Simulation summary

Within r2SCAN molecular dynamics, the recoil ejection of F from the surface of pristine Ge(100) in the p(2×2) buckled-dimer reconstruction after an uptake of 3.1 F atoms nm⁻² (individual trajectory of fluorine recoiling perpendicularly outward from the very top of the slab, initial kinetic energy 5.156 eV, 1 F–Ge bond to the surface, 0 K, 1.28 nm² cell) is found to have a height gained by the fluorine atom after 7.82 fs of 0.53 Å, a height gained by the fluorine atom after 17.45 fs of 1.06 Å, a height gained by the fluorine atom after 29.91 fs of 1.58 Å, a height gained by the fluorine atom after 42.61 fs of 2.02 Å and a height gained by the fluorine atom after 60.23 fs of 2.54 Å. Within r2SCAN molecular dynamics, the recoil ejection of F from the surface of initially bare diamond(100), with symmetric dimers (2×1), then modified (added F: 4.0 per nm²) (kick along the outward normal to the F atom, which has 1 F-C bond to the surface and is outermost, 1.01 nm² cell at 0 K, one trajectory after a recoil of 5.59 eV) is found to have a height gained by the fluorine atom after 7.6 fs of 0.53 Å, a height gained by the fluorine atom after 17.61 fs of 1.05 Å, a height gained by the fluorine atom after 31.84 fs of 1.56 Å and a height gained by the fluorine atom after 50.04 fs of 2.06 Å.